Calculated properties

| compound | symmetry | system | functional | remark | result |
|---|---|---|---|---|---|
| a-InGaZnO₄ (low density, 5.53 g/cc) | - | Zn atom (bonded to 4 O; 3.24 Å from the defect) at interstitial H (charge -1; as a hydroxyl; nearest metals Ga at 2.2 Å, Zn at 2.4 Å, In at 2.7 Å, Ga at 2.8 Å and Zn at 2.9 Å) | HSE06 on r2SCAN geometries | such values missed their lab check; a learned potential made the glass; metals trap two of the electrons, and in HSE06 such forms are almost never as stable as charge +1; includes a lasting rearrangement of the glass | ⁶⁷Zn quadrupole coupling constant (C_Q) -22.2 MHz |
| gaseous [Ga(NEt2)3]2 | - | - | PBE0-D3(BJ) | - | shortest center-to-ligand Ga-N distance 1.857 Å; longest Ga-N bond length, centre to ligand 2.042 Å; intrinsic atomic orbital charge on the central Ga 0.87 e; net atomic charge of the central gallium atom by Bader partitioning 1.71 e; M–M distance, where M is the central atom 2.894 Å |
| Σ73 (981)[-111] symmetric tilt grain boundary in bcc W | - | - | RPBE | not checked against measurements | W_sep 4.65 J m⁻² |
| perovskite SrTiO₃ with 1 Ti replaced by Zr in a supercell of 4 formula units | - | coherently strained (001) film, biaxial ε∥ = -3%, P4 symmetry, referred to pseudocubic axes with b ≥ a | LDA | the same calculation in PBEsol on the r2SCAN+rVV10 structure missed its lab check; for one orientation of the dopants | high-frequency dielectric constant along a 5.77; high-frequency dielectric constant along b 5.77; ε∞ (E ∥ c) 5.42 |
| amorphous multicomponent oxide with In, Ga and Zn cations in a mole ratio of 2:1:1 | - | O atom (neighbours Ga at 1.89 Å (which has 4 O), In at 2.11 Å (6 O), Zn at 2.14 Å (4 O), In at 2.25 Å (6 O); 3.95 Å from the defect) at an O vacancy (charge +2; the missing O was bonded to 2 In, 1 Ga and 1 Zn; nearest metals Zn at 2.2 Å, Ga at 2.4 Å, In at 2.4 Å, In at 2.6 Å and Zn at 3.5 Å) | HSE06 ΔSCF on r2SCAN geometries | not checked against measurements; a learned potential made the glass; without the cell's charged background, about 0.2 eV higher per unit of positive charge | oxygen 1s core-level binding energy minus its mean value in the film without defects 0.44 eV |
| Lu₅Au₂Te₂ | Cmce | r2SCAN-relaxed structure, b < c < a | LAK + Boltzmann transport with a constant mean free path | the same calculation in r2SCAN missed its lab check; without dispersion, so weakly bound layers or chains may lie too far apart; so anisotropic that a polycrystal's value can lie far from the mean | apparent carrier conc. n_Hall at 295 K (from magnitude of avg. RH) 1.04 ×10²² cm⁻³; Hall mobility at 295 K divided by the mean free path in nm 1.64 cm2/V·s |
| amorphous multicomponent oxide with In, Ga and Zn cations in a mole ratio of 2:1:3 | - | In atom (bonded to 5 O; 3.22 Å from the defect) at an O vacancy (charge 0; the missing O was bonded to 1 In, 2 Ga and 1 Zn; nearest metals Ga at 1.5 Å, In at 1.9 Å, Zn at 2.0 Å, Ga at 2.4 Å and In at 3.2 Å) | r2SCAN | not checked against measurements; a learned potential made the glass; with the core hole its sign may differ | initial-state In 1s core-level binding energy shift relative to the In average in the defect-free film 0.10 eV; change in the atom's initial-state In 1s binding energy on introducing the defect -0.05 eV |
| gas-phase reaction YCl2(NEt2) → YCl2 + NEt2 | - | - | PBE0-D3(BJ) | not checked against measurements | bond dissociation enthalpy (BDE) at 298 K 356.7 kJ mol⁻¹; ΔS(298 K, 1 bar) for the reaction 177 J/(mol K) |
| Sr | Im3̄m | r2SCAN-relaxed structure | r2SCAN+SOC | - | resistivity–mean free path product, constant-λ approximation 26.6 ×10⁻¹⁶ Ω m² |
| two-atom system of uncharged Be and Pb in free space | - | lowest state found, head-on (180° c.m. scattering), c.m. energies | scalar-relativistic CCSD(T) | not checked against measurements; lacks spin-orbit coupling, which matters here | distance of closest approach r0 at E = 1 eV 1.840 Å; distance of closest approach r0 at E = 3 eV 1.685 Å; distance of closest approach r0 at E = 10 eV 1.430 Å; distance of closest approach r0 at E = 30 eV 1.143 Å; distance of closest approach r0 at E = 100 eV 0.852 Å |
| Zr | P63/mmc | Mo on Zr's site at the I2 stacking fault on (0001) | PBEsol on r2SCAN geometries | not checked against measurements; a lower structure may be missing | segregation energy at the site closest to the fault plane (negative = bound) -0.096 eV; ΔE_seg (most favorable site near the fault, negative = segregation favored) -0.246 eV |
| NF₃ adsorbed on TiN(111) with a full monolayer of O at the next N lattice sites and 1/3 ML H bonded to the O | - | molecular adsorption, coverage 1.08 nm⁻² | rev-vdW-DF2 | not checked against measurements; an idealized termination; at best metastable, as a reacted form is lower in r2SCAN+rVV10 | adsorption energy (negative if bound) -0.20 eV |
| cubic diamond (C) | - | substitutional chlorine atom (ClC), charge +1, spin 1, about C2v symmetry, nucleus: C with 4 C at 1.52 to 1.55 Å, 2.26 Å from the atom with the most spin, mean of 2 alike | DD-PBE0 on HSE06 geometries | - | carbon-13 contact hyperfine coupling 13.9 MHz; dipolar ¹³C hyperfine coupling constant T (A∥ = a_iso + 2T) 1.21 MHz; atomic spin population (Voronoi partitioning) 0.023 electrons |
| amorphous multicomponent oxide with In, Ga and Zn cations in a mole ratio of 1:1:4 | - | O atom (bonded to 1 In and 3 Zn; 3.20 Å from the defect) at interstitial H (charge +1; as a hydroxyl; nearest metals Zn at 2.5 Å, In at 2.6 Å, Ga at 2.7 Å, In at 2.8 Å and Zn at 2.9 Å) | r2SCAN | such values missed their lab check; a learned potential made the glass | ¹⁷O NMR quadrupolar coupling parameter C_Q 2.73 MHz; quadrupolar asymmetry parameter ηQ 0.59 |
| CoSi2 | Fm-3m | fluorite-type structure, under a constant hydrostatic pressure of 8 GPa, in tension along [100], other stresses relaxed, stress and strain counted from the hydrostatic state | r2SCAN | run without spin, though a magnetic state lies lower at the highest stress; past the first instability in r2SCAN | σ_true (tension, ε = 45%) 47.3 GPa; σ_true (tension, ε = 47.5%) 48.4 GPa; σ_true (tension, ε = 50%) 49.4 GPa; σ_true (tension, ε = 52.5%) 50.2 GPa; σ_true (tension, ε = 55%) 50.7 GPa; σ_true (tension, ε = 57.5%) 51.1 GPa |
| amorphous indium zinc oxide with an atomic In:Zn ratio of 1:1 | - | O atom (bonded to 3 In and 1 Zn at 2.07 to 2.34 Å), defect-free, melt-quenched sample 4 | r2SCAN | such values missed their lab check; a learned potential made the glass | ¹⁷O NMR quadrupolar coupling parameter C_Q 2.47 MHz; quadrupolar asymmetry parameter ηQ 0.30 |
| (110) surface of molybdenum carrying 3.6 Cl per nm² on the terrace | - | etch step *MoOCl2 + *Cl → MoOCl3(g) (the Mo is an adatom, and takes Cl from the terrace), periodic surface cell, 1.12 nm² in area | transition-state theory on rev-vdW-DF2//r2SCAN+rVV10 | not checked against measurements; a higher saddle may lie on the way; the products lie above the transition state; the saddle may be that of another motion | log10[k(25 °C)/s⁻¹] for crossing the barrier -0.4; log10[k(250 °C)/s⁻¹] for crossing the barrier 5.0; log10[k(600 °C)/s⁻¹] for crossing the barrier 7.9 |
| reaction [Ga(H₂O)₆]³⁺ + C₄H₄O₆²⁻ ⇌ [Ga(C₄H₄O₆)(H₂O)₄]⁺ + 2 H₂O in aqueous solution | - | ligand, in any protonation state: L-tartrate | PBE0-D3(BJ)/SMD//B3LYP-D4 with 12 explicit outer waters | the same calculation in ωB97M-V/SMD missed its lab check; the method's mean absolute error on like measurements is 2.2 log units | log₁₀ K_bind (25 °C) 8.2 |
| the gas-phase dissociation WO2(OH)(OtBu) → WO2(OtBu) + OH | - | - | PBE0-D3(BJ)//ωB97X-D3(BJ) | not checked against measurements | dissociation energy at 0 K 5.02 eV |
| Ru(0001) surface carrying 4.0 adsorbed oxygen atoms per nm², with no termination before adsorption | - | removal of one surface atom as RuO3(g), periodic surface cell, 0.76 nm² in area | rev-vdW-DF2//r2SCAN+rVV10 | not checked against measurements; an upper bound | removal energy of the most easily removed site found, with surface species providing any ligands 9.75 eV |
| amorphous multicomponent oxide with In, Ga and Zn cations in a mole ratio of 2:2:1 | - | O atom (bonded to 2 In, 1 Ga and 1 Zn; 2.81 Å from the defect) at interstitial H (charge -1; as a hydroxyl; nearest metals Zn at 2.3 Å, Zn at 2.4 Å, Ga at 2.7 Å, Zn at 2.7 Å and Ga at 2.7 Å) | LAK on r2SCAN geometries | such values missed their lab check; a learned potential made the glass; the structure isn't a minimum in HSE06; metals trap two of the electrons, and in HSE06 such forms are almost never as stable as charge +1 | ¹⁷O NMR quadrupolar coupling parameter C_Q -1.49 MHz |
| Al₂O₃ layer on the (0001) surface of Al₀.₂₅Ga₀.₇₅N | - | Al atom (bonded to 3 O at 1.71 to 2.20 Å and 1 N at 1.90 Å; 2.5 Å from the defect's centre; 1.0 Å into the amorphous Al2O3 from the interface at the N face (000-1) of Al0.25Ga0.75N) at an O vacancy (charge +2; 1.1 Å into the amorphous Al2O3 from the interface at the N face (000-1) of Al0.25Ga0.75N) in a stack | r2SCAN ΔSCF on HSE06 geometries | atoms' shifts narrowly missed their lab check; one small model of the interface; the glass has partly ordered; includes a wider rearrangement of the stack; the frozen core made Al's shifts 12% off in test molecules; includes this model's interface dipole; not converged with the cell's size | Al 2p binding energy minus its average over interior sites of the Al₀.₂₅Ga₀.₇₅N without the defect 2.52 eV |
| Si–H bond scission by HF(aq) in the Si(SiH₃)₃–H cluster model of Si | - | reactants plus 3 explicit H2O, etchant conc. 1 M, direct non-adduct route | r2SCAN-D4/SMD//B3LYP-D4 | this method missed its lab check | ΔGRC relative to isolated reactants (T = 25 °C) 31.6 kJ mol⁻¹; ΔG‡ vs. separated reactants (Si–F formation, Si–H cleavage, 4 H transfers, 25 °C) 97.0 kJ mol⁻¹; relative Gibbs energy of the post-reaction complex (25 °C, separated reactants as zero) -11.9 kJ mol⁻¹ |
| Hf(NEt2)4 adsorbed on dried amorphous SiO2, with strained, exposed Si and 1.4 free OH per nm² | - | coverage 0.34 per nm², reacted: HfC16H41N4 (with H from the surface, on O) | RPBE-D3//r2SCAN+rVV10 | the same calculation in r2SCAN+rVV10 missed its lab check; one small patch, and a learned potential made the glass; the surface is metastable, as it has a lower form; other products may be lower | reactive chemisorption energy, gas-phase reference (negative = exothermic) -2.33 eV |
| ligand exchange between [TaF(OH)₅]⁻ and HF yielding [TaF₂(OH)₄]⁻ and H₂O in aqueous solution | - | - | r2SCAN-D4/SMD//B3LYP-D4 with 12 explicit outer waters | not checked against measurements, and ωB97M-V/SMD's mean absolute error on binding constants is 1.8 log units | log10 equilibrium constant (25 °C) 5.5 |
| I⁻ production by DEA to gas-phase VI₂ with VI as the neutral fragment | - | - | CCSD(T)//ωB97X-D3(BJ) | not checked against measurements | Eth (thermochemical, 0 K) 0.48 eV |
| gas-phase dissociative ionization e⁻ + Ni(CO)2(PMe3) → Ni(CO)2 + PMe3⁺ + 2 e⁻ | - | - | r2SCAN-D4//ωB97X-D3(BJ) | not checked against measurements | Eth (thermochemical, 0 K) 9.28 eV |
| monoclinic ZrO2 | P21/c | Sn migration by the vacancy mechanism, path: the lowest for long-range travel along one line, on Zr's site, paired with a vacancy of Zr, charge -4 | r2SCAN | a rival form or path lies close; not checked against measurements | minimum eigenvalue of ΔPij = Pij(saddle) − ⟨Pij(ground state)⟩, averaged over orientations, P being the elastic dipole tensor (positive for expansion) -12.4 eV; middle principal value of the elastic dipole difference between the transition state and the orientational average of the ground state, positive for expansion 1.8 eV; largest principal value of the saddle-point elastic dipole tensor relative to the orientationally averaged ground-state dipole tensor (positive for lattice expansion) 6.5 eV |
| gaseous MoClI⁺ | - | cation of: chloroiodomolybdenum | ωB97M-V//ωB97X-D3(BJ) | - | spin multiplicity of the ground state 4 |
| aqueous-phase Si–C bond cleavage by H2O in SiF₃-CH₂CH₂SiH₃ (SiC or SiCO cluster model) | - | associative mechanism, in pure water, 3 extra water molecules treated explicitly | r2SCAN-D4/SMD//B3LYP-D4 | this method missed its lab check | Gibbs free energy barrier at 25 °C (largest rise from the reactants or any preceding minimum) 127.0 kJ mol⁻¹; lg(k/s⁻¹) per bond from Eyring theory in pure H2O at 25 °C -9.4 |
| amorphous multicomponent oxide with In, Ga and Zn cations in a mole ratio of 5:1:3 | - | In atom (bonded to 5 O; 3.36 Å from the defect) at an O vacancy holding two H (charge 0; as two H on metals; the missing O was bonded to 3 In and 1 Zn; nearest metals In at 1.9 Å, In at 2.5 Å, In at 2.5 Å, Zn at 2.6 Å and In at 3.6 Å) | HSE06 on r2SCAN geometries | such values missed their lab check, which had only other elements; a learned potential made the glass | nuclear quadrupole interaction constant C_Q(¹¹⁵In) 388 MHz |
| V_O near the a-HfO₂/a-InGaZnO₄ interface | - | at a depth of 4.0 Å in amorphous InGaZnO₄ from interface 1, 3-fold coordinated by Ga | HISS | one site in one model; shallow levels aren't counted; includes a wider rearrangement of the stack; a lower structure may be missing | stable charge state at the VBM of amorphous InGaZnO₄ 2 e; q at EF = E_CBM of amorphous InGaZnO₄ 0.00 e |